Computed values

Task: estimate the r2SCAN result for a SnGeSiO6(11-20) slab (P312, #149) (9.6 Å slab).
Answer: ionization potential 8.12 eV

Q: What does PBEsol give for Au substituting for Pd in a sheet of PdGeS3 (1 in 4) (remark: doubtful)?
A: The net spin moment of the cell is 0.474 μB and the largest spin moment on one atom is 0.135 μB.

Q: What does vdW-DF-C09 give for an isolated sheet of WMo2Se3Te3 (remark: doubtful)?
A: The ionization potential is 5.03 eV.

Task: estimate the vdW-DF2 result for a MgPb4S2Se3(11-20) slab (R3m, #160) (4.2 Å slab) (remark: doubtful: the cells may differ in a second way, such as a distortion that only some of them made, so their differences needn't come from the stated change).
Answer: calculated band gap 1.96 eV

Task: estimate the r2SCAN result for an Au3Ag2Sn3(11-20) slab (P6_3/mcm, #193) (8.2 Å slab) (remark: doubtful: the cells may differ in a second way, such as a distortion that only some of them made, so their differences needn't come from the stated change).
Answer: density of states within about 0.2 eV of the Fermi level 0.320 states/eV per atom

Task: estimate the r2SCAN result for Cu2SiSeTe2 (Cmc2_1, #36).
Answer: hole mass (harmonic mean over directions) 0.520 m_e

Task: estimate the EAM (force field) result for NiAu2 (C2/m, #12).
Answer: shear modulus (Hill average) 32.92 GPa, Young's modulus (Hill average) 92.16 GPa, Poisson's ratio (Hill average) 0.400, longitudinal speed of sound in a polycrystal 3.440 km/s, transverse speed of sound in a polycrystal 1.407 km/s and elastic Debye temperature 192.0 K

Task: estimate the PBEsol result for a D022 MoNi3(100) slab (3.5 Å slab).
Answer: work function 4.99 eV

Task: estimate the BEEF-vdW result for Ti6PtSn (Pm-3, #200).
Answer: density of states within about 0.4 eV of the Fermi level 1.233 states/eV per atom

Task: estimate the r2SCAN+rVV10 result for a neutral Sn vacancy in MgGaSnN3 (Cc) (36-atom cell).
Answer: net spin moment of the cell 4 μB and largest spin moment on one atom 0.692 μB

Q: What does MS2 give for BaSrHfZrO6 (F-43m, #216) (remark: doubtful: it includes the strain energy of another functional's geometry)?
A: The energy of mixing from Ba2HfZrO6 and Sr2HfZrO6 in the Fm-3m structure is 3.084 meV/atom.

Task: estimate the r2SCAN+rVV10 result for Zr6FeAs2 (P-62m, #189).
Answer: volume 19.2 Å³ per atom

Q: What does HISS give for Al2Se2Te (Immm, #71)?
A: The volume is 23.5 Å³ per atom.

Task: estimate the HSE06 result for In3Al2N3P2 (Cm).
Answer: calculated widest gap near the Fermi level 0.471 eV and calculated gap between filled and empty levels 0.471 eV

Task: estimate the r2SCAN result for Hf2Bi3Sb3 (Cm).
Answer: transverse speed of sound in a polycrystal 1.815 km/s and elastic Debye temperature 202.2 K

Q: What does r2SCAN give for a Hg_Cu center in Ag3CuO2 (R-3m, #166) (1 out of 4)?
A: The lattice constant a is 6.917 Å, the lattice constant c is 7.519 Å, the mean distance from the doped site to its 2 nearest neighbours is 2.107 Å and the change in volume per atom is 4.390 %.

Task: estimate the HSE06 result for a MgZn2Al2(100) slab (I4/mmm, #139) (7.7 Å slab) (remark: doubtful: it includes the strain energy of another functional's geometry).
Answer: surface energy 1.06 J/m²

Q: What does PBEsol give for a Ti2Ag5(110) slab (I4/mmm, #139) (10.2 Å slab)?
A: The work function is 4.10 eV.

Q: What does HSE06 give for a neutral V_Ca center in CaAuAl (Pnma, #62) (24 atoms/cell)?
A: The density of states within about 0.4 eV of the Fermi level is 0.355 states/eV per atom.

Q: What does HSE06 give for a ScSbTe(010) slab (Pnma, #62) (8.1 Å slab) (remark: doubtful)?
A: The electron affinity is 4.60 eV.

Task: estimate the HSE06 result for a Mg_Pd center in TaPd2 (Immm, #71) (1 out of 18).
Answer: density of states within about 0.4 eV of the Fermi level 0.452 states/eV per atom

Task: estimate the LDA result for a neutral Rh_La center (9-fold site) in La8RhGe5 (I-4, #82) (28-atom simulation cell, with respect to the elemental phases) (remark: doubtful: it includes the strain energy of another functional's geometry).
Answer: formation energy 1.78 eV

Q: What does r2SCAN give for Fe10Si (C2/m, #12)?
A: The volume is 11.5 Å³ per atom.

Q: What does vdW-DF give for a Pd6BBi2(111) slab (Fm-3m, #225) (19.3 Å slab) (remark: doubtful: it includes the strain energy of another functional's geometry)?
A: The surface energy is 0.67 J/m².

Q: What does MS-PBEl give for ordered CdI1.5Br0.5 (Pm, #6) (remark: doubtful: it includes the strain energy of another functional's geometry)?
A: The energy of mixing from CdBr2 and CdI2 in the R-3m structure is 4.499 meV/atom.

Q: What does r2SCAN give for VW3B8 (P6/mmm, #191)?
A: The density of states within about 0.4 eV of the Fermi level is 0.465 states/eV per atom and the energy of mixing from VB2 and WB2 in the P6/mmm structure is -1.276 meV/atom.

Task: estimate the r2SCAN+SOC result for AlPt13Pd2 (Amm2, #38) (intermediate pair configuration).
Answer: density of states within about 0.4 eV of the Fermi level 1.149 states/eV per atom

Task: estimate the HISS result for TiTaMo2 (P4mm, #99).
Answer: density of states within about 0.2 eV of the Fermi level 0.802 states/eV per atom and mean Fermi velocity 5.058 10⁵ m/s

Task: estimate the HSE06 result for a Ni_Mg center in magnesium orthogermanate (Mg2GeO4) (I4_1/amd, #141) (1 out of 8).
Answer: calculated widest gap near the Fermi level 4.272 eV, calculated gap between filled and empty levels 4.272 eV, net spin moment of the cell 2 μB and largest spin moment on one atom 1.704 μB
Experiment gives Mg2GeO4 (spinel, Fd-3m) an optical gap of 5.1 eV (film, spectroscopic ellipsometry).

Task: estimate the HSE06 result for an Al_Si center in pyrite-type SiN2 (1 out of 8).
Answer: calculated widest gap near the Fermi level 6.359 eV and calculated gap between filled and empty levels 0.000 eV

Q: What does r2SCAN give for a Cd_In center (site 2 of 3) in In3B3P5As (P3m1, #156) (1 out of 9)?
A: The density of states within about 0.4 eV of the Fermi level is 0.108 states/eV per atom.

Q: What does PBEsol give for V6RuCo (Pm-3, #200)?
A: The density of states within about 0.4 eV of the Fermi level is 0.916 states/eV per atom.